At the TASK level, an O-vacancy complex with 2 N in place of 2 neighboring O, near the interface between amorphous HfO2 and the amorphous In2O3 beneath it (2.0 Å into the amorphous HfO2 from interface 1) (remark: one site in one model; a metastable level in HSE06; a nearby site is lower; a lower state of another sort isn't counted; includes a wider rearrangement of the stack; an unsure charge correction; the same calculation in HSE06 missed its lab check) shows an Et − Ev (+5/+4), a-In2O3 of 0.98 eV.